First-principles data

Within PET-MAD-S 1.6 (machine-learned potential), Ge replacing Si (site 1 of 3) in rhombohedral MoCo₂Si₃ (space group R3m) (site fraction 1/12) is found to have a substitutional energy of 0.55 eV.

Within SevenNet-l3i5 (machine-learned potential), Ge substituting for As in Pd2AsTe (space group P21/c) (1 in 8) (remark: doubtful: it relaxed to a cell whose proportions differ from the given one's by over 8%) is found to have a substitutional energy of -0.34 eV.

Na replacing Zn in kesterite-type copper zinc germanium sulfide (site fraction 1/4) was studied in HSE06 (remark: doubtful: it includes the strain energy of another functional's geometry), where its substitutional energy equals 1.08 eV.

Within PBEsol, vanadium replacing Mo (site 3 of 4) in triclinic Mo₄TaSe₁₀ (space group P1) (site fraction 1/8) (remark: doubtful: it includes the strain energy of another functional's geometry) is found to have a substitutional energy of -0.07 eV.

Within r²SCAN, B substituting for Ge (site 2 of 4) in SnGe5 (space group C2221) (1 in 20) is found to have a substitutional energy of 1.01 eV.

As replacing S (next to 1 Ag and 3 In) in orthorhombic AgInS₂ (silver indium sulfide) (space group Pmn2₁) (site fraction 1/16) was studied in HSE06 (remark: doubtful: it includes the strain energy of another functional's geometry), where its substitutional energy equals 1.02 eV.

Mg replacing Sn in tetragonal Sn₂Ru (space group I4/mcm) (site fraction 1/16) was studied in r2SCAN+SOC (remark: doubtful: it includes the strain energy of another functional's geometry), where its substitutional energy equals -0.06 eV.

Cd substituting for Au in BaAuGe (space group P213) (1 in 8) was studied in r²SCAN, where its substitutional energy equals 0.85 eV.